Simulation summary

We ran HSE06 hybrid DFT on interstitial H in amorphous In-Ga oxide (In:Ga = 1:2) (180-atom sample no. 5, Fermi level at the conduction band minimum, against ½H2) (remark: a learned potential made the glass; not checked against measurements; includes a lasting rearrangement of the glass) and found that its ΔE_f of OH adjacent to two trapped electrons at its lowest-energy site (q = -1) is 0.11 eV.
When initially bare monoclinic ZrO2(-111), after adsorbing 5.3 HCl per nm² (1.33 nm² cell) is calculated with r2SCAN+rVV10 (remark: a rebuilt layer, which a real surface needn't reach), the average Bader charge, before surface modification, on surface O atoms that receive 1 added H is -1.31 e, the Q_Bader (mean, after modification) of surface O bonded to 1 added H is -1.33 e, the pre-modification average O–Zr back-bond distance (bonds that remain unbroken) at surface O sites that bind 1 added H is 2.154 Å and the final mean length of surviving O–Zr back bonds at surface O coordinated by 1 added H is 2.237 Å.
We ran r2SCAN-D4//PBE0-D3(BJ) on the gas-phase reaction TiHBr3 → TiBr2 + HBr (remark: not checked against measurements) and found that its reaction enthalpy change, ΔH_rxn (298 K) is 248.2 kJ/mol.
When gaseous Ti(SiH3)(OMe)3⁻ (doublet, anion of: trimethoxo(silyl)titanium) is calculated with ωB97X-D3(BJ), the Hirshfeld charge on Ti is 0.40 e, the summed Hirshfeld charge of the atoms in the silyl ligand is -0.40 e, the lowest net charge (Hirshfeld) on an individual methoxido ligand is -0.36 e, the highest Hirshfeld charge on a methoxy ligand is -0.32 e, the Hirshfeld spin population ρ_spin(Ti) is 0.89 and the spin population on the SiH3 fragment from Hirshfeld analysis is 0.04.
We ran harmonic transition-state theory on rev-vdW-DF2 on the reaction CHCHCCH* → CHCHC* + CH* on Rh(111) (remark: this method missed its lab check on barriers) and found that its log10 k_f(200 °C) in s⁻¹ is 0.6, its log10 k_f(300 °C) in s⁻¹ is 2.8, its log10 k_f(400 °C) in s⁻¹ is 4.4 and its 300 °C reverse rate constant per site at unit coverages, log10(k/s⁻¹) is 1.3.
We ran r2SCAN meta-GGA on an O atom (bonded to 4 In; 3.90 Å from the defect) at an O vacancy (charge +2; the missing O was bonded to 4 In; nearest metals In at 2.1 Å, In at 2.2 Å, In at 2.3 Å, In at 2.3 Å and In at 3.4 Å) in a-InZnO (In:Zn = 5:1) (remark: not checked against measurements; a learned potential made the glass; includes a lasting rearrangement of the glass; without the cell's charged background, about 0.2 eV higher per unit of positive charge; with the core hole its sign may differ) and found that its initial-state ΔBE(O 1s) vs. the O mean in the defect-free film is 0.58 eV and its initial-state oxygen 1s core-electron binding energy minus that of the same atom without the defect is 0.12 eV.
We ran ωB97M-V//ωB97X-D3(BJ) on the reaction Co(CO)(NO)(OH2)(g) + e⁻ → Co(CO)(NO)⁻(g) + H2O(g) (remark: not checked against measurements; spin-contaminated) and found that its thermodynamic threshold (T = 0 K) is -0.76 eV.
We ran RPBE on off-center O on Si's site in LuSi (Cmcm) (remark: not checked against measurements) and found that its relative formation energy of O (most stable site = 0) under extreme Lu-rich conditions, at which a native defect forms at no energy cost is 0.00 eV, its relative formation energy of O (most stable site = 0) under extreme Si-rich conditions, at which a native defect forms at no energy cost is 2.12 eV and its formation energy above that of the most favorable O site, for chemical potentials at the middle of their allowed range is 0.58 eV.
When an ordered monolayer of the thiol C6H6S (R-SH → RS* + ½ H2, R = phenyl) on pristine (100) facet of Cu (4.51 molecules/nm², 2 per cell) is calculated with rev-vdW-DF2 (remark: this kind of calculation missed its lab check; without the metal adatoms that real thiolates bind; such tilts were far too large), the average chain tilt angle with respect to the surface normal is 15.5 degrees.
We ran HSE06 hybrid DFT on N on O's site in amorphous InGaZnO4 (at an O site originally bonded to Zn at 1.92 Å, Zn at 1.95 Å, In at 2.09 Å, Zn at 2.22 Å, Fermi level at the conduction band minimum, against ½N2 and ½O2) (remark: a learned potential made the glass; not checked against measurements, and a related check on crystals missed; one site in one model) and found that its E_form, charge state +1 is 5.67 eV and its E_form, charge state -1 is 4.15 eV.
We ran harmonic transition-state theory on r2SCAN+rVV10//rev-vdW-DF2 on the elementary step *SiHBr → *SiBr + *H on the Si/Ti-terminated (131) facet of TiSi2 (C54 structure, a < b < c) (remark: the same calculation in rev-vdW-DF2 missed its lab check on barriers; further bonds break past the saddle) and found that its log10 k_f(200 °C) in s⁻¹ is 3.2, its log10 k_f(300 °C) in s⁻¹ is 5.1 and its log10 k_f(400 °C) in s⁻¹ is 6.4.
We ran r2SCAN+rVV10 on the reaction HF(g) → HF(surface, split or whole) on bare m-HfO2(001) + 11.4 HF(ads)/nm² in a rearranged geometry (surface unit cell of 1.05 nm²) (remark: not checked against measurements; a rebuilt layer, which a real surface needn't reach) and found that its ΔE_r averaged over coverage from 0 to this value is -1.85 eV and its mean energy change of the reaction on going from 8.5 nm⁻² to this coverage is -1.34 eV.
We ran r2SCAN+rVV10 with HSE06 band edges on the Mg interstitial in monoclinic arsenic telluride (remark: a further charge may be stable; a lower state may be missing; this method missed its lab check) and found that its q_max (stable charge states) is 2 e.
When magnesium-doped HfO2 in the polar Pca2_1 phase, Mg on 3.12% of cation sites with compensating V_O on 1.56% of O sites ((001)-oriented film at -2% epitaxial strain, biaxial, one Hf31MgO63 special quasirandom structure, uniform switching in which polar layers become spacers and vice versa) is calculated with r2SCAN+rVV10 (remark: this method missed its lab check; real films switch at far lower fields), the intrinsic switching field from the maximum slope of the energy path, forward is 17.1 MV/cm and the theoretical intrinsic coercivity from the steepest slope of the polarization-reversal path, backward is 15.4 MV/cm.
We ran DFT-LDA on Y:ZrO2 (polar Pca2_1, 12.5% cation substitution, adjacent cation planes ⊥ a filled in sequence, compensating vacancies on 3.12% of O sites) (stress-free Zr28Y4O62 supercell, uniform polarization switching through the Pbcm phase, oxygen passing through the cation planes) (remark: the same calculation in r2SCAN+rVV10 missed its lab check; the polar phase is strongly distorted; includes an atom's hop to another site; real films switch at far lower fields) and found that its intrinsic switching field from the maximum slope of the energy path, forward is 18.2 MV/cm and its theoretical intrinsic coercivity from the steepest slope of the polarization-reversal path, backward is 17.9 MV/cm.
When the etch step (*Si)SiF3 + HCl(g) → *SiH + SiClF3(g) (HCl breaking the last Si-Si back bond; once the site has reacted with 2 HF) on Si(100) 2×1 with both atoms of every dimer bearing one H (surface unit cell of 1.18 nm²) is calculated with r2SCAN+rVV10 (remark: not checked against measurements; other bonds change too; the product probably lies well above its usual form), the overall reaction energy, separated reactants to separated products is -0.01 eV.
We ran r2SCAN+rVV10 on wurtzite-type ZnO with magnesium substituted on 33.3% of the cation sites ((0001) layer biaxially strained by +3%, one quasi-random Zn32Mg16O48 structure, one polar domain) (remark: not checked against measurements) and found that its C11 is 198 GPa, its C12 is 113 GPa, its C13 is 107 GPa, its C33 is 115 GPa and its C44 is 52 GPa.
When an isolated pair of neutral Mg and Rb atoms (lowest electronic state found) is calculated with scalar-relativistic r2SCAN, the energy gap between the two lowest electronic configurations found at 3.5 Å is 0.57 eV.
We ran ωB97M-V/SMD//B3LYP-D4 with 12 explicit outer waters on aqueous [Al(NCS)(H2O)5]²⁺ (octahedral, singlet, ligand bound by 1 N; ligand, in any protonation state: thiocyanate) and found that its combined IAO charge of all outer-sphere H2O molecules is 0.82 e.
When the gas-phase reaction NHCHCHNH → NHCHCHN + H is calculated with PBE0-D3(BJ), the molar enthalpy of reaction at 298 K is 369.4 kJ/mol and the entropy of reaction at 298 K and 1 bar is 126 J/(mol K).
When an In atom (with a share of the trapped electrons; neighbours O at 2.12, 2.15, 2.18 and 2.29 Å; nearest metal Ga at 2.66 Å; 1.68 Å from the defect) at an O vacancy holding one H (charge -1; as H on metal; the missing O was bonded to 3 In and 1 Zn; nearest metals Ga at 1.6 Å, In at 1.7 Å, In at 2.4 Å, Zn at 3.0 Å and In at 3.6 Å) in amorphous 2:1:1 indium-gallium-zinc oxide is calculated with r2SCAN meta-GGA (remark: a learned potential made the glass; metals trap two of the electrons, and in HSE06 such forms are almost never as stable as charge +1), the change in s-orbital occupation in the atomic sphere relative to the same atom in the defect-free structure is 0.10.
We ran r2SCAN with HSE06 band edges on interstitial Ti in zinc-blende GaAs (F-43m) (remark: a lower state may be missing; a further charge may be stable) and found that its q_max (stable charge states) is 2 e and its minimum stable charge state is 0.00 e.
When the NH3 + Cl → NH2 + HCl reaction with all species adsorbed on Al/Rh-terminated RhAl(110) is calculated with rev-vdW-DF2 (remark: not checked against measurements), the reaction energy at infinite separation of the adsorbed species is 1.39 eV.
When an O vacancy near the interface of amorphous Al2O3 on cubic bixbyite In2O3(001) (4.7 Å into the bixbyite In2O3 from interface 1, total charge +1, reaction: H in the O vacancy → the vacancy + H on a nearby anion) is calculated with HISS (remark: one path at one site in one model; not checked against measurements), the forward activation energy is 1.88 eV, the activation energy for the reverse reaction, E_a,r is 0.92 eV and the reaction energy, ΔE is 0.97 eV.
When the gas-phase ion-pair formation e⁻ + GaBr3(py) → GaBr2(py)⁺ + Br⁻ + e⁻ (py: pyridine) is calculated with PBE0-D3(BJ)//ωB97X-D3(BJ) (remark: not checked against measurements), the thermodynamic threshold (T = 0 K) is 6.51 eV.
When the Fe interstitial in wurtzite gallium nitride (μ_i = μ_i(pure element) for every species) is calculated with rev-vdW-DF2 with HSE06 band edges (remark: a lower state may be missing; not checked against measurements), the formation energy with the Fermi level at midgap is 5.02 eV and the lowest-formation-energy charge state at midgap is 2 e.
When SiH2I2(a) → SiHI2(a) + H(a) on the Si-terminated (112) face of the tetragonal polymorph of WSi2 is calculated with optB88-vdW//rev-vdW-DF2 (remark: not checked against measurements), the reaction energy at infinite separation of the adsorbed species is -1.31 eV.
When the aqueous half-reaction [MoOCl2(OH)(H2O)2] + e⁻ ⇌ [MoCl2(OH)3(H2O)]⁻ is calculated with LC-ωPBE-D3(BJ)/SMD//B3LYP-D4 with no outer waters and a literature proton hydration energy (remark: the same calculation in ωB97M-V/SMD missed its lab check; the method's mean absolute error on like measurements is 0.44 V), the E°_red (vs. SHE) is -0.09 V.
When gaseous Os(PF3)4 is calculated with ωB97M-V//PBE0-D3(BJ), the E_T − E_S is 31.6 kJ/mol.
When F substituting for C in 4H-silicon carbide (P63mc) (4H polytype, charge 0, spin 1/2, on the quasi-cubic site of C, about Cs symmetry, nucleus: F with 1 Si at 1.65 Å, part of the defect, 2.27 Å from the atom with the most spin) is calculated with r2SCAN on HSE06 geometries (remark: in a test radical the isotropic part was over 25% off the all-electron value), the isotropic ¹⁹F hyperfine coupling constant is 161 MHz and the anisotropic ¹⁹F hyperfine constant b (A∥ = a + 2b) is 15.0 MHz.
When the gas-phase dissociative electron attachment e⁻ + HfCl3(NHMe) → HfCl2(NHMe) + Cl⁻ is calculated with B2GP-PLYP-D3(BJ)//ωB97X-D3(BJ) (remark: not checked against measurements), the thermodynamic threshold (T = 0 K) is 1.83 eV.
We ran rev-vdW-DF2//r2SCAN+rVV10 on the reaction SiMe3(NMe2) → SiMe3* + NMe2* (SiMe3(NMe2) = (dimethylamino)trimethylsilane) on amorphous Al2O3 with 7.2 F per nm² (1.11 nm² cell) (remark: not checked against measurements; a product has no bond to the surface, and might desorb; one patch of a glass that a learned potential made; the slab has a lower form) and found that its final-state energy with products adsorbed, relative to reactants at infinite separation is -0.77 eV.